Calculations on tetragonal Ga3Zn4La2Si (P-4m2, no. 115) with DFT (r2SCAN) yield an imaginary part of the dielectric constant due to interband transitions at 3 eV of 18 and an imaginary part of the dielectric constant due to interband transitions at 5 eV of 7.7.

Calculations on MgAlH5 (C2221) with hybrid DFT (HSE06) yield a calculated minimum direct band gap of 4.62 eV and a calculated energy gap including spin-orbit interaction of 4.39 eV.

With r²SCAN+U, we obtain for RbEuMnO3 (Cmcm) a mean Bader charge on rubidium atoms of 0.84 e, a mean Bader charge on europium atoms of 1.92 e, a mean Bader charge on manganese atoms of 1.38 e and a mean Bader charge on oxygen atoms of -1.38 e.

Calculations on tetragonal Fe2NdBaO5 (P4/mmm, no. 123) with r²SCAN+U yield a bulk-to-shear modulus ratio of 1.85, a longitudinal speed of sound of 6.15 km s⁻¹, a transverse sound velocity of 3.44 km s⁻¹, a mean sound velocity vm of 3.83 km s⁻¹, a Debye temperature (ΘD) of 481 K and a theoretical minimum κL of 1.3 W/(m K).

With DFT (r2SCAN), we obtain for monoclinic ZnCu5 (C2/m, no. 12) an imaginary part of the dielectric constant due to interband transitions at 0.5 eV of 16, an imaginary part of the dielectric constant due to interband transitions at 0.75 eV of 5.0, an imaginary part of the dielectric constant due to interband transitions at 1 eV of 2.8, an imaginary part of the dielectric constant due to interband transitions at 1.25 eV of 1.9, an imaginary part of the dielectric constant due to interband transitions at 1.5 eV of 1.4 and an imaginary part of the dielectric constant due to interband transitions at 2 eV of 3.2.

Calculations on ZrGaSn (Cmcm) with DFT (r2SCAN) yield a Fermi-level DOS including spin-orbit effects of 0.47 per eV per atom.

With hybrid DFT (HSE06), we obtain for triclinic In2MnSeS3 (P1, no. 1) a calculated minimum direct band gap of 2.39 eV.

Calculations on AgBiSn2Te4 (P2/m) with r²SCAN+rVV10 yield a mean atomic volume of 30.3 A^3/atom.

With r²SCAN+rVV10 shifted to the HSE06 gap, we obtain for monoclinic BSeF (C2/m, no. 12) a refractive index n (λ → ∞) of 2.06, a high-frequency relative permittivity of 4.23, an optical constant n at 589 nm of 2.12, an optical birefringence (λ → ∞) of 0.403, a birefringence value (Δn) at λ = 589 nm of 0.470 and an Abbe number Vd of 23.

Calculations on orthorhombic In3Hf2Mg3 (Pmmm, no. 47) with DFT (r2SCAN) yield an imaginary part of the dielectric constant due to interband transitions at 0.5 eV of 14, an imaginary part of the dielectric constant due to interband transitions at 0.75 eV of 16, an imaginary part of the dielectric constant due to interband transitions at 1 eV of 20, an imaginary part of the dielectric constant due to interband transitions at 1.25 eV of 25, an imaginary part of the dielectric constant due to interband transitions at 1.5 eV of 26 and an imaginary part of the dielectric constant due to interband transitions at 2 eV of 25.

With r²SCAN+rVV10, we obtain for LaMg2Sb2 (P-3m1) a heat of formation of -0.85 eV/atom.

Calculations on orthorhombic ErBaLiS3 (Cmcm, no. 63) with hybrid DFT (HSE06) (remark: 4f levels left out) yield a calculated minimum direct band gap of 2.91 eV.

Calculations on Sr4SnS5 (I4) with r²SCAN+rVV10 yield a shear elastic modulus of 31.1 GPa, an E of 77.8 GPa, a ν of 0.25, a density of 3.88 g cm⁻³, a modulus of hydrostatic compression of 51.7 GPa and a universal anisotropic index of 0.99.

With DFT (r2SCAN), we obtain for orthorhombic Al3Y4Si (Imm2, no. 44) a DOS(EF) of 0.49 per eV per atom.

With DFT (r2SCAN), we obtain for orthorhombic Al3PdHf3 (Cmcm, no. 63) a mean atomic volume of 18.2 A^3/atom.

Calculations on CsSnI4 (Cmcm) with r²SCAN+rVV10 yield an imaginary part of the dielectric constant due to interband transitions at 3 eV of 2.5 and an imaginary part of the dielectric constant due to interband transitions at 5 eV of 3.1.

Calculations on Tl3In3CrBr8 (C2/m) with r²SCAN+U+rVV10 yield a largest on-site spin moment (sphere-integrated) of 3.60 μ_B.

With DFT (r2SCAN), we obtain for tetragonal NbTiSc (P4/nmm, no. 129) a magnetization M of 0.00 μB per atom.

With DFT (r2SCAN), we obtain for tetragonal Ga6ZnHf (P4/mmm, no. 123) a lightness (L*) of 90, a CIELAB red-green coordinate a* of 0.00, a CIELAB b* (+ yellow, − blue) of 2 and a chroma C* of 2.

Calculations on orthorhombic ZrSc4N5 (Immm, no. 71) with DFT (r2SCAN) yield a Sc 3d PDOS at EF (states/eV/Sc atom) of 0.18, a Zr 4d PDOS at EF (states/eV/Zr atom) of 0.39 and a N 2p PDOS at EF (states/eV/N atom) of 0.049.

Calculations on cubic Zn6AgLa2 (Fm-3m, no. 225) with DFT (r2SCAN) yield a 3d-projected electron count per Zn site in the occupied bands of 10 and an EF-referenced center of mass of the occupied Zn 3d partial DOS of -7.26 eV.

With DFT (r2SCAN), we obtain for cubic TiCu3LiS4 (P-43m, no. 215) a valence-band separation Ev1 − Ev2 of 0.00 eV.

With DFT (r2SCAN), we obtain for rhombohedral RhErSr3O6 (R-3c, no. 167) a bulk-to-shear modulus ratio of 1.80, a longitudinal speed of sound of 5.57 km s⁻¹, a transverse sound velocity of 3.15 km s⁻¹, a mean sound velocity vm of 3.50 km s⁻¹, a Debye temperature (ΘD) of 432 K and a theoretical minimum κL of 1.1 W/(m K).

Calculations on orthorhombic ScBeRbTe3 (Cmcm, no. 63) with r²SCAN+rVV10 shifted to the HSE06 gap yield a refractive index n (λ → ∞) of 2.62, a high-frequency relative permittivity of 6.87, an optical constant n at 589 nm of 3.02, an optical birefringence (λ → ∞) of 0.290, a birefringence value (Δn) at λ = 589 nm of 0.494 and a direct-transition absorption onset at α = 1 × 10⁴ cm⁻¹ of 1.73 eV.